{"compound": "ThFe₂SiC", "space_group": "Cmcm, orthorhombic", "method": "DFT (r2SCAN)", "Fe-projected spin moment magnitude from a calculation with spin-orbit coupling [μ_B]": 2.26}